DFT results

Si [Fd-3m], Bi on Si's site at the perfect 60° dislocation, Burgers vector 1/2⟨110⟩, line along ⟨110⟩, glide plane (111), core structure: glide set, with a 5/7 ring and its core atoms paired along the line, one defect per 15.4 Å of line by r2SCAN (remark: this method missed its lab check) -> segregation energy to the dislocation with E_F at VBM + 0.21 eV, sign chosen so that positive means attraction 0.80 eV, segregation energy to the dislocation with E_F at VBM + 0.34 eV, sign chosen so that positive means attraction 0.80 eV
cubic SiC [No. 216], Si-site Ta impurity at the Lomer edge dislocation with C core, Burgers vector 1/2⟨110⟩, line along ⟨110⟩, glide plane (001), core structure: 5/7 ring, one defect per 12.3 Å of line by dielectric-dependent r2SCAN hybrid on r2SCAN geometries (remark: the same calculation in r2SCAN missed its lab check in Si; the crystal between the cell's cores is strongly sheared) -> segregation energy to the dislocation for charge state +1, sign chosen so that positive means attraction 1.36 eV
cubic GaAs [No. 216], substitutional Te on the As site at the As core of the undissociated 60° dislocation, Burgers vector 1/2⟨110⟩, line along ⟨110⟩, glide plane (111), core structure: glide set, with a 5/7 ring and a single period, one defect per 16.0 Å of line by r2SCAN (remark: this method missed its lab check in Si; includes the potential of a charged line, which depends on the cell) -> segregation energy to the dislocation for charge state +1, sign chosen so that positive means attraction 0.37 eV
cubic InP [No. 216], P-site Ga at the 90° In-core Shockley partial, Burgers vector 1/6⟨112⟩, line along ⟨110⟩, glide plane (111), core structure: glide set, with the double-period reconstruction, one defect per 16.7 Å of line by dielectric-dependent r2SCAN hybrid on r2SCAN geometries (remark: the same calculation in r2SCAN missed its lab check in Si; includes the potential of a charged line, which depends on the cell) -> binding energy to the dislocation, positive if they attract, Fermi level 64% of the way up the gap, charge +2 at the core and -1 in the bulk 1.44 eV